Simulation summary

At the PBEsol+SOC level, vanadium disulfide (No. 166) (+1.6% biaxial strain in (0001), no Poisson relaxation) shows a calculated band gap of 0.00 eV. At the PBEsol+D3 level, ordered CdGa0.5Al0.5 (No. 12) (remark: doubtful: it includes the strain energy of another functional's geometry) shows a formation enthalpy of 0.05 eV/atom. At the PBEsol level, Nb5Ga (P2/m) shows a cell volume per atom of 17.0 Å³ per atom. According to PBEsol, AlNb2C (No. 166) has a formation enthalpy of -0.49 eV/atom. According to PBEsol, SnCuPtZr (No. 216) has a formation enthalpy of -0.57 eV/atom. According to r²SCAN+D3(BJ), Al2SeSCl2 (No. 2) has a cell volume per atom of 25.0 Å³ per atom. According to r²SCAN+rVV10, PbClI (P3m1) has a cell volume per atom of 36.1 Å³ per atom. According to r²SCAN+D4, LuLaMgSiO6 (No. 146) has a static εr of 19.9. According to rVV10, Ag2Lu (No. 139) has an electronic DOS in a window of about ±0.2 eV centered on the Fermi energy of 0.367 states/eV per atom and a mean Fermi velocity ⟨vF⟩ of 6.557 10⁵ m/s. At the PBEsol level, Cs6OTe2 (P-3m1) shows a calculated band gap of 1.78 eV. According to optB88-vdW, Ti3C2Ge (P63/mmc) (-0.8% biaxial strain in the (0001) plane) has a calculated band gap of 0.00 eV. In experiments on unstrained Ti3C2Ge (MAX phase, P63/mmc), the band gap is 0 eV (a metal, no gap). At the r²SCAN level, barium aluminate (No. 182) shows a static εr of 12.7. According to HSE06, NbInMg2O6 (No. 146) (in the unit cell of Mg2LaNbO6) has a calculated band gap of 4.81 eV. At the PBEsol level, RhLiAg2H6 (No. 225) shows a CBM effective mass of 0.74 m_0. According to PET-OMat-S (machine-learned potential), HgCd2Mg2Te5 (No. 160) has a bulk modulus of 35 GPa. According to BEEF-vdW, InBiCl6 (P312) has a modulus of rigidity (Hill average) of 4.56 GPa, a VRH-averaged elastic modulus E of 12.14 GPa, a C11 of 29.19 GPa, a C12 of 14.32 GPa and a C13 of 2.96 GPa. According to HSE06, HgZn2SeTe2 (No. 8) (remark: without LO-TO splitting) has a highest phonon wavenumber at q = 0 (without LO–TO splitting) of 202 cm-1. According to PBEsol, Co2YGe2 (No. 139) ((001) in-plane biaxial strain of -3%) has a calculated band gap of 0.00 eV. According to HSE12s+SOC, GaAu3Sr2 (No. 25) has an electronic DOS in a window of about ±0.4 eV centered on the Fermi energy of 0.461 states/eV per atom. According to HSEsol, NaCl-type barium oxide (at a pressure of 8 GPa) has a calculated min. direct gap of 2.884 eV. Experiment gives BaO (NaCl type, Fm-3m) at ambient pressure a smallest direct gap of 3.98 eV (single crystal, 2 K, direct gap at X point). At the r²SCAN level, Mo2SiGe (Amm2) (remark: doubtful) shows a mean Fermi velocity ⟨vF⟩ of 3.488 10⁵ m/s. At the HSE06 level, KLaSn2O6 (C2/m) shows a calculated band gap of 4.32 eV. According to PBEsol, Pd3Au (I4/mmm) (at 4 GPa) has a cell volume per atom of 14.8 Å³ per atom. According to LDA+U, NiCoTe2O2 (No. 99) ((001) in-plane biaxial strain of +2.4%) has a magnetization M of 0.71 μB/atom.